Q: What does r2SCAN on HSE06 geometries give for the $\mathrm{H_{i}}$-$\mathrm{N_{O}}$ complex in monoclinic HfO$_2$ (charge -1, spin 1/2, on the O site with 3 Hf at a mean 2.08 Å, about C1 symmetry, nucleus: Hf with 7 O at 2.08 to 2.25 Å, 3.26 Å from the atom with the most spin) (remark: this charge is never the stable one)?
A: The ∫(ρ↑ − ρ↓) dV over the atom's Voronoi cell is 0.156 electrons.

Q: What does DD-PBE0 on HSE06 geometries give for Al on Si's site next to interstitial O in diamond cubic Si (Fd-3m) (charge 0, spin 1/2, about Cs symmetry, nucleus: Si with 4 Si at 2.35 to 2.36 Å, 5.74 Å from the atom with the most spin) (remark: this charge is never the stable one; probably depends on the cell's size; sensitive to the k-mesh)?
A: The ∫(ρ↑ − ρ↓) dV over the atom's Voronoi cell is 0.015 electrons.

Q: What does r2SCAN on HSE06 geometries give for a $\mathrm{Cu_{Si}}$ center in 4H-SiC (4H polytype, charge 0, spin 3/2, on the hexagonal site of Si, about C3v symmetry, nucleus: Si with 4 C at 1.86 to 1.89 Å, 3.09 Å from the atom with the most spin, mean of 6 alike)?
A: The ∫(ρ↑ − ρ↓) dV over the atom's Voronoi cell is 0.011 electrons.

Q: What does PBEsol on HSE06 geometries give for the $\mathrm{As_{Si}}$-$\mathrm{As_{Si}}$ complex in low quartz (SiO$_2$) (charge +1, spin 1/2, about C1 symmetry, nucleus: Si with 4 O at 1.61 to 1.64 Å, 3.19 Å from the atom with the most spin) (remark: this charge is never the stable one)?
A: The ∫(ρ↑ − ρ↓) dV over the atom's Voronoi cell is 0.009 electrons.

Q: What does HSE06 give for the $\mathrm{H_{i}}$-$\mathrm{H_{i}}$ complex in rock salt MgO (charge -1, spin 1/2, about D2h symmetry, nucleus: Mg with 2 H at 1.76 Å and 4 O at 2.03 to 2.14 Å, 1.76 Å from the atom with the most spin, mean of 2 alike) (remark: this charge is never the stable one)?
A: The ∫(ρ↑ − ρ↓) dV over the atom's Voronoi cell is 0.006 electrons, the s contribution to the site's PAW-sphere spin magnetisation is -0.003 electrons, the site-projected net spin of p character (PAW sphere) is 0.001 electrons and the atomic d spin population ρ$_d$ (PAW sphere) is 0.006 electrons.

Task: estimate the HSE06 result for a $\mathrm{Ge_{N}}$ center in beta-Si$_3$N$_4$ (charge +2, spin 1/2, on the N site with 3 Si at a mean 1.73 Å, about C1 symmetry, nucleus: Si with 3 N at 1.70 to 1.71 Å and 1 Ge at 2.23 Å, 2.23 Å from the atom with the most spin) (remark: this charge is never the stable one).
Answer: ∫(ρ↑ − ρ↓) dV over the atom's Voronoi cell 0.030 electrons, s contribution to the site's PAW-sphere spin magnetisation 0.002 electrons, site-projected net spin of p character (PAW sphere) 0.009 electrons and atomic d spin population ρ$_d$ (PAW sphere) 0.006 electrons

Task: estimate the PBEsol on HSE06 geometries result for a $\mathrm{C_{O}}$ center in HfZrO$_4$ (Pc) (polar orthorhombic phase, Hf and Zr in alternate (001) planes, charge +1, spin 1/2, on the O site with 2 Hf and 2 Zr at a mean 2.19 Å, about C1 symmetry, nucleus: Hf with 6 O at 2.06 to 2.25 Å and 1 C at 2.36 Å, 2.36 Å from the atom with the most spin) (remark: this charge is never the stable one).
Answer: ∫(ρ↑ − ρ↓) dV over the atom's Voronoi cell 0.055 electrons